La2Ir3PdAs4 (P-4m2) was studied in r2SCAN, where its absorption of a small sphere in water (400 to 700 nm) equals 16 μm²/μm³ and its absorption of a small sphere in water (700 to 1350 nm) equals 7.9 μm²/μm³.

Ni3Cu4Ge2 (P-62m) was studied in r2SCAN, where its absorption of a small sphere in water (400 to 700 nm) equals 20 μm²/μm³ and its absorption of a small sphere in water (700 to 1350 nm) equals 4.2 μm²/μm³.

NiPd4Pt2 (Cmmm) was studied in r2SCAN, where its absorption of a small sphere in water (400 to 700 nm) equals 13 μm²/μm³ and its absorption of a small sphere in water (700 to 1350 nm) equals 2.3 μm²/μm³.

AcPaPt2Ge2 (P-3m1) was studied in r2SCAN, where its absorption of a small sphere in water (400 to 700 nm) equals 14 μm²/μm³ and its absorption of a small sphere in water (700 to 1350 nm) equals 4.6 μm²/μm³.

Within r2SCAN, SrPd9Ga3 (C2/m) is found to have an absorption of a small sphere in water (400 to 700 nm) of 18 μm²/μm³ and an absorption of a small sphere in water (700 to 1350 nm) of 5.4 μm²/μm³.

La2Mg6Ge3 (P-62m) was studied in r2SCAN, where its absorption of a small sphere in water (400 to 700 nm) equals 12 μm²/μm³ and its absorption of a small sphere in water (700 to 1350 nm) equals 2.9 μm²/μm³.

Within r²SCAN+rVV10, TaMoSb (P4/nmm) is found to have an absorption of a small sphere in water (400 to 700 nm) of 10 μm²/μm³ and an absorption of a small sphere in water (700 to 1350 nm) of 3.7 μm²/μm³.

Within r2SCAN, Ni3Te4 (C2/m) is found to have an absorption of a small sphere in water (400 to 700 nm) of 23 μm²/μm³ and an absorption of a small sphere in water (700 to 1350 nm) of 3.7 μm²/μm³.

Within r²SCAN+rVV10, AsP (P-3m1) is found to have an absorption of a small sphere in water (400 to 700 nm) of 3.5 μm²/μm³ and an absorption of a small sphere in water (700 to 1350 nm) of 0.06 μm²/μm³.

Ni4GaSi (Pmc21) was studied in r2SCAN, where its absorption of a small sphere in water (400 to 700 nm) equals 21 μm²/μm³ and its absorption of a small sphere in water (700 to 1350 nm) equals 4.6 μm²/μm³.

Within r2SCAN, TiPd3In2 (Cmmm) is found to have an absorption of a small sphere in water (400 to 700 nm) of 14 μm²/μm³ and an absorption of a small sphere in water (700 to 1350 nm) of 5.7 μm²/μm³.

La2Pd3CuGa4 (P-4m2) was studied in r2SCAN, where its absorption of a small sphere in water (400 to 700 nm) equals 29 μm²/μm³ and its absorption of a small sphere in water (700 to 1350 nm) equals 4.8 μm²/μm³.

ZrTiGa2 (P4/mmm) was studied in r2SCAN, where its absorption of a small sphere in water (400 to 700 nm) equals 14 μm²/μm³ and its absorption of a small sphere in water (700 to 1350 nm) equals 5.7 μm²/μm³.

Within r2SCAN, Sc2Pd5Sn (Pbam) is found to have an absorption of a small sphere in water (400 to 700 nm) of 13 μm²/μm³ and an absorption of a small sphere in water (700 to 1350 nm) of 5.6 μm²/μm³.

NiV2S4 (Fd-3m) was studied in r2SCAN, where its absorption of a small sphere in water (400 to 700 nm) equals 14 μm²/μm³ and its absorption of a small sphere in water (700 to 1350 nm) equals 9.9 μm²/μm³.

Within r2SCAN, LaScPd2Sn2 (P-3m1) is found to have an absorption of a small sphere in water (400 to 700 nm) of 18 μm²/μm³ and an absorption of a small sphere in water (700 to 1350 nm) of 8.2 μm²/μm³.